Calculated properties

Crystal  Case  Functional  Remark  Result
Fd-3m Ge with [Ti_Ge] = 1.4×10²¹ cm⁻³ (3.12% of lattice sites)  neutral dopants arranged periodically, fixed undoped r2SCAN cell, without spin-orbit interaction, Ec evaluated at L  HSE06 on r2SCAN geometries  not checked against measurements  Ec(Γ) − E_CBM in the undoped host -0.047 eV; conduction valley shift (EΓ − Ec)_doped − (EΓ − Ec)_undoped 0.095 eV; undoped-host conduction valley offset from the CBM at 0.81 along Γ→X 0.323 eV
GaAlAs₂ in the P-4m2 structure with 3.12% substitution of Ga by C (3.4×10²⁰ cm⁻³)  ordered alloy, periodically repeated neutral dopants, lattice constants fixed at the undoped r2SCAN values, no SOC  DFT (r2SCAN)  not checked against measurements  Ec(Γ) − E_CBM in the undoped host 0.074 eV; conduction valley shift (EΓ − Ec)_doped − (EΓ − Ec)_undoped 0.003 eV; Ec(0.94 of Γ→M) − E_CBM in the undoped host 0.304 eV; change upon doping in the energy offset from the CBM of the conduction valley at fractional position 0.94 on the path from Γ to M -0.048 eV
Fd-3m Ge with [Be_Ge] = 1.4×10²¹ cm⁻³ (3.12% of lattice sites)  neutral dopants arranged periodically, fixed undoped r2SCAN cell, without spin-orbit interaction, Ec evaluated at L  LAK on r2SCAN geometries  not checked against measurements  Ec(Γ) − E_CBM in the undoped host 0.032 eV; conduction valley shift (EΓ − Ec)_doped − (EΓ − Ec)_undoped 0.070 eV; undoped-host conduction valley offset from the CBM at 0.81 along Γ→X 0.301 eV; change from undoped to doped in the band-edge-referenced energy of the conduction valley 0.81 of the way from the zone centre to X -0.035 eV
germanium (space group Fd-3m) substitutionally doped with cadmium to 6.8×10²⁰ atoms/cm³ (1.56 atomic percent)  neutral dopants arranged periodically, fixed undoped r2SCAN cell, without spin-orbit interaction, Ec evaluated at L  DFT (r2SCAN)  not checked against measurements  Ec(Γ) − E_CBM in the undoped host -0.062 eV; conduction valley shift (EΓ − Ec)_doped − (EΓ − Ec)_undoped 0.007 eV; undoped-host conduction valley offset from the CBM at 0.81 along Γ→X 0.346 eV; change from undoped to doped in the band-edge-referenced energy of the conduction valley 0.81 of the way from the zone centre to X -0.002 eV